ωB97M-V//ωB97X-D3(BJ) gives the gas-phase ion-pair formation e⁻ + GaMe2(SMe) → GaMe(SMe)⁺ + CH3⁻ + e⁻ (remark: not checked against measurements) a thermochemical threshold energy at 0 K of 9.50 eV.
harmonic transition-state theory on r2SCAN+rVV10//rev-vdW-DF2 gives the surface reaction CHCHCHCHC_ads → CCHCHCHC_ads + H_ads on single-crystal Ir(211) (remark: the same calculation in rev-vdW-DF2 missed its lab check on barriers) a log10 of the forward rate constant in s⁻¹ (200 °C) of 11.4, a log10 of the forward rate constant in s⁻¹ (300 °C) of 11.9, a log10 of the forward rate constant in s⁻¹ (400 °C) of 12.2 and a log10 of the backward rate constant in s⁻¹ (300 °C, per site at unit coverages) of 7.6.